Formula & Symmetry & Case & Theory & Remark & Electron band mass [m₀] \\
\hline
LiBaOH & P4/nmm & - & LDA & - & 0.44 \\
W2S3Se & Cm & +2.4% biaxial strain in the (100) plane, other dimensions held & r2SCAN+rVV10 & doubtful & 0.42 \\
C6H18N8O6S2 & P-1 & -3.6% biaxial strain in the (001) plane, other dimensions held & r2SCAN+D3(BJ) & - & 2.07 \\
WAlO4 & C2/m & +2.4% biaxial strain in the (001) plane, other dimensions held & PBEsol & doubtful & 2.08 \\